When the aqueous cleavage of the Zn-O bond of Zn(OH)(H2O)2-OZn(OH)(H2O)2 (a cluster model of an oxide of In, Ga, Zn or Sn, such as IGZO or ITO) by NH2OH (by its O) (3 further explicit waters, etchant at 1 mol/L, a path on which the metal first binds the new group) is calculated with r2SCAN-D4/SMD//B3LYP-D4 (remark: this method missed its lab check; includes the metal's uptake of water; the metal may hold too few waters; forms with a further bridge, which can be much lower, were left out), the Gibbs free energy of TS2 (Zn–O bond cleavage) relative to the separated reactants at 25 °C is 6.6 kJ mol⁻¹ and the ΔG(separated reactants → product complex) at 25 °C is -5.6 kJ mol⁻¹.
We ran PBEsol on rescaled r2SCAN geometries on a freestanding (110) thin film (t = 1.14 nm) of tungsten disilicide (WSi2) (I4/mmm, tetragonal) (5 atomic layers, with 5.6 Cl atoms/nm² adsorbed in an ordered layer on the top face, 300 K, current along [1-1-1]) (remark: not checked against measurements) and found that its width-normalized ballistic conductance is 7.30 G₀/nm, its ballistic conductance per unit cross-sectional area is 0.498 ×10¹⁵ S/m², its area-normalized ballistic conductance relative to bulk is 2.97, its bulk-normalized conductivity (CRTA, same τ as bulk) is 1.40 and its ballistic conductance ratio G/G_clean (same crystallographic direction) is 1.11.
When gaseous WHF3 (name: trifluorohydridotungsten) is calculated with binary-encounter-Bethe (BEB) theory on G0W0 levels//ωB97X-D3(BJ) (remark: not checked against measurements), the electron-impact ionisation rate coefficient for Maxwellian electrons at kT = 2 eV is 1.8e-16 m³/s, the electron-impact ionisation rate coefficient for Maxwellian electrons at kT = 3 eV is 1.4e-15 m³/s, the electron-impact ionisation rate coefficient for Maxwellian electrons at kT = 5 eV is 9e-15 m³/s and the electron-impact ionisation rate coefficient for Maxwellian electrons at kT = 10 eV is 5.1e-14 m³/s.
We ran r2SCAN on HSE06 geometries on the F interstitial paired with Be substituting for Si in 4H-silicon carbide (4H polytype, charge 0, spin 1/2, on the hexagonal site of Si, about Cs symmetry, nucleus: C with 3 Si at 1.84 to 1.85 Å, with the most spin) and found that its site spin magnetisation (Voronoi-cell integration) is 0.647 electrons.